DFT results

Q: What does r²SCAN+rVV10 give for the reaction Sr-O + H2 → Sr-H + H-O of one molecule with one Sr-O bond in non-crystalline SrTiO3 (at one 2.36 Å bond picked as typical, with the attacked Sr bonded to 8 O, and the leaving O to 1 Ti and 3 Sr at angles of 102°, 110° and 118° to the bond) (remark: barely checked against measurements; a learned potential made the glass; other bonds change too; probably about 0.2 eV too low, to judge by coupled cluster on molecules; the search is unsure in glasses with a metal; reducing the cations instead may be far more favourable; the attacked bond doesn't fully break)?
A: The transition state energy E_TS (referenced to the free gas and pristine glass) is 1.71 eV.

Task: estimate the r²SCAN+rVV10 result for the reaction Se-Se + H2S → Se-SH + H-Se of one molecule with one Se-Se bond in amorphous GeSe2 (at one 2.35 Å bond picked as typical, with the attacked Se bonded to 1 Se and 1 Ge, and the leaving Se to 1 Se and 1 Ge at an angle of 94° to the bond) (remark: barely checked against measurements; a learned potential made the glass; probably about 0.2 eV too low, to judge by coupled cluster on molecules; the highest of 2 saddles; leaves out any barrier to the bond's final parting; a higher saddle may lie on the way).
Answer: transition state energy E_TS (referenced to the free gas and pristine glass) 1.19 eV and barrier height from the molecule's lowest-energy configuration adjacent to the bond 1.53 eV

Q: What does rev-vdW-DF2 on r²SCAN+rVV10 geometries give for the reaction Si-O + NH3 → Si-NH2 + H-O of one molecule with one Si-O bond in non-crystalline HfSiO4 (at one 1.59 Å bond picked for a low product, with the attacked Si bonded to 4 O, and the leaving O to 1 Si and 1 Hf at an angle of 103° to the bond) (remark: barely checked against measurements; a learned potential made the glass; probably about 0.2 eV too low, to judge by coupled cluster on molecules; the search is unsure in glasses with a metal; the highest of 2 saddles)?
A: The transition state energy E_TS (referenced to the free gas and pristine glass) is 0.65 eV and the barrier height from the molecule's lowest-energy configuration adjacent to the bond is 1.00 eV.

Task: estimate the PBE0-D3(BJ) on r²SCAN+rVV10 geometries result for the reaction As-Se + HCl → As-Cl + H-Se of one molecule with one As-Se bond in non-crystalline As2Se3 (mean over 3 typical bonds) (remark: barely checked against measurements; a learned potential made the glass; probably about 0.2 eV too low, to judge by coupled cluster on molecules; many such bonds gave no path; at some sites it includes a lasting rearrangement of the glass; at some sites a higher saddle may lie on the way).
Answer: transition state energy E_TS (referenced to the free gas and pristine glass) 1.05 eV

Task: estimate the r²SCAN+rVV10 result for the reaction Si-O + H2S → Si-SH + H-O of one molecule with one Si-O bond in porous organosilicate glass (SiCOH) with two methyl groups to three Si (modelled as Si27C18O45H54) (lowest found in a search over such bonds) (remark: barely checked against measurements; the glass is a bond-switching model; probably about 0.2 eV too low, to judge by coupled cluster on molecules).
Answer: transition state energy E_TS (referenced to the free gas and pristine glass) 1.42 eV

Q: What does r²SCAN on r²SCAN+rVV10 geometries give for the reaction Si-C + HBr → Si-Br + H-C of one molecule with one Si-C bond in amorphous Si42C10O64 cell representing H-free SiOC with 9 at.% C (at one 1.97 Å bond picked for a low transition state, with the attacked Si bonded to 2 O and 2 C, and the leaving C to 4 Si at angles of 84°, 104° and 129° to the bond) (remark: barely checked against measurements; the glass is a bond-switching model; probably about 0.2 eV too low, to judge by coupled cluster on molecules)?
A: The transition state energy E_TS (referenced to the free gas and pristine glass) is 1.43 eV and the barrier height from the molecule's lowest-energy configuration adjacent to the bond is 1.38 eV.

Q: What does HSE06-D3(BJ)//r²SCAN+rVV10 give for the etch step (*NH)2(*O)Si(OH) + HF(g) + NH3(g) → (*NH)(*O)SiF(OH) + *NH2 + NH3(g) (HF breaking the Si-N back bond, with NH3 as the proton's relay) on amorphous Si2N2O surface with 1.7 NH2/nm², 3.4 OH/nm² and 3.4 NH/nm² (at the Si that starts bonded to O at 1.62, O at 1.66, N at 1.70 and N at 1.73 Å, whose 1.73 Å bond breaks, 1.18 nm² cell) (remark: r2SCAN+rVV10 missed its lab check on barriers; a higher saddle may lie on the way; its edge-sharing tetrahedra may be unusually reactive; one patch of a glass that a learned potential made; one site of one small amorphous model; the surface is metastable, as it has a lower form)?
A: The energy of the transition state with respect to the infinitely separated reactants is -0.52 eV and the reverse barrier from the adsorbed products is 0.75 eV.

Task: estimate the PBE0-D3(BJ) on r²SCAN+rVV10 geometries result for the reaction Si-CH3 + CH3OH → Si-OCH3 + CH4 of one molecule with one Si-CH3 bond in organosilicate glass (SiCOH) with one methyl group to each Si (modelled as Si22C22O33H66) (lowest found in a search over such bonds) (remark: barely checked against measurements; the glass is a bond-switching model; probably about 0.2 eV too low, to judge by coupled cluster on molecules).
Answer: transition state energy E_TS (referenced to the free gas and pristine glass) 1.55 eV

Q: What does rev-vdW-DF2//r²SCAN+rVV10 give for the etch step (*Ge)2(*GeBr)GeBr + Br(g) → Ge-Br-Ge, with the radical bridging the two atoms whose bond has parted (Br• breaking the Ge-Ge dimer bond) on Ge(100)-(2×1), with one Br on each dimer atom (1.28 nm² cell) (remark: r2SCAN+rVV10 missed its lab check on barriers; a barrierless path may exist; semilocal DFT tends to lower or remove radicals' barriers; the saddle may be that of another motion; without the halogen atom's spin-orbit coupling)?
A: The E_TS − E_separated reactants is -0.38 eV.

Task: estimate the r²SCAN on r²SCAN+rVV10 geometries result for the reaction Si-F + H2S → Si-SH + HF of one molecule with one Si-F bond in amorphous Si36F8O68 representing fluorosilicate glass (SiOF) with 7 at.% F (at one 1.58 Å bond picked as typical, with the attacked Si bonded to F at 1.58, O at 1.61, O at 1.61 and O at 1.61 Å, and the leaving F to 1 Si) (remark: barely checked against measurements; the glass is a bond-switching model; probably about 0.2 eV too low, to judge by coupled cluster on molecules).
Answer: transition state energy E_TS (referenced to the free gas and pristine glass) 2.11 eV and barrier height from the molecule's lowest-energy configuration adjacent to the bond 1.04 eV

Q: What does PBE0-D3(BJ) on r²SCAN+rVV10 geometries give for the reaction Hf-O + NH3 → Hf-NH2 + H-O of one molecule with one Hf-O bond in non-crystalline Hf2Si2O5N2 (at one 2.03 Å bond picked as typical, with the attacked Hf bonded to 5 O and 1 N, and the leaving O to 1 Si and 2 Hf at angles of 84° and 131° to the bond) (remark: barely checked against measurements; a learned potential made the glass; other bonds change too; probably about 0.2 eV too low, to judge by coupled cluster on molecules; the search is unsure in glasses with a metal; the attacked bond doesn't fully break)?
A: The transition state energy E_TS (referenced to the free gas and pristine glass) is 1.80 eV.

Task: estimate the PBE0-D3(BJ) on r²SCAN+rVV10 geometries result for the reaction Si-C + CH3OH → Si-OCH3 + H-C of one molecule with one Si-C bond in organosilicate glass (SiCOH) with 25% of the bridging O atoms replaced by CH2 (Si32C16O48H32 supercell) (at one 1.88 Å bond picked as typical, with the attacked Si bonded to 2 O and 2 C, and the leaving C to 2 H and 2 Si at angles of 107°, 108° and 118° to the bond) (remark: barely checked against measurements; the glass is a bond-switching model; probably about 0.2 eV too low, to judge by coupled cluster on molecules).
Answer: transition state energy E_TS (referenced to the free gas and pristine glass) 1.96 eV and barrier height from the molecule's lowest-energy configuration adjacent to the bond 2.53 eV